DFT results

Within ωB97M-V//r2SCAN+rVV10, the reaction O-H* + MoO2Cl2 → O-MoO2Cl* + HCl at a full inhibitor layer of acetic acid (bound by AcOH + OH* → C2H3O2* + H2O; 3.4 per nm²), less one molecule per cell, on a-SiO₂ (4.1 OH/nm²) (surface cell area 1.45 nm²) (remark: not checked against measurements; an unconfirmed saddle; one patch of a glass that a learned potential made; the slab has a lower form) is found to have an energy of the transition state with respect to the separated reactants of 0.00 eV and an activation barrier from the adsorbed state of 0.86 eV.